Simulation summary

Within r2SCAN+rVV10 with PBEsol's Born charges and ε∞, rutile TiO2 with 2 Al for Ti and 1 O vacancy in 8 formula units (lowest arrangement found, (110) film at -2% biaxial strain, space group Cm, the ideal rutile cell's axes a ≤ b, single domain at 0 K and fixed strain) (remark: this method missed its lab check; r2SCAN+rVV10 missed a lab check of how strain shifts anatase's soft mode; undoped rutile TiO2 comes out much too soft) is found to have a polarization induced by 1 MV/cm (normal to the film, in the softer sense) of 2.07 μC/cm² and an energy density stored at 1 MV/cm (normal to the film, in the softer sense) of 1.04 J/cm³.
monoclinic (P21/c) Hf0.5Zr0.5O2 with Al on 6.25% of the cation sites, compensating vacancies on 1.56% of the O sites and uncompensated vacancies on 1.56% of the O sites (stress-free, one quasi-random Hf15Zr15Al2O62 cell) was studied in DFT-HSE06 (remark: not checked against measurements), where its mean static permittivity (at fixed strain) equals 17.7, its mean optical permittivity equals 4.48, its lowest principal static permittivity (at fixed strain) equals 15.0, its middle principal static permittivity (at fixed strain) equals 18.2 and its highest principal static permittivity (at fixed strain) equals 19.8.
Within DFT-r2SCAN, an Os dopant on a Zr site in monoclinic ZrO<sub>2</sub> (net spin moment: 1 μB for charge +3, 2 μB for charge +2) (remark: such values missed their lab check) is found to have a relaxation energy (charge +3, from the geometry of charge +2) of 0.66 eV, a Huang Rhys factor (charge +3, from the geometry of charge +2) of 14, an effective phonon energy (charge +3, along the +3/+2 configuration coordinate) of 36 meV, a relaxation energy (charge +2, from the geometry of charge +3) of 0.76 eV, a Huang Rhys factor (charge +2, from the geometry of charge +3) of 16 and an effective phonon energy (charge +2, along the +3/+2 configuration coordinate) of 38 meV.
CH4 adsorbed on bare monoclinic HfO2(001) (coverage 0.95 per nm², intact) was studied in r2SCAN+rVV10 (remark: the surface is metastable, as it has a lower form), where its deformation energy of the surface equals 0.05 eV, its deformation energy of the adsorbate equals 0.03 eV, its interaction energy of the deformed adsorbate and surface equals -0.37 eV, its nonlocal dispersion term of the adsorption energy equals -0.15 eV, its zero-point energy change on adsorption equals 0.04 eV and its highest harmonic wavenumber of the adsorbate equals 3162 cm-1.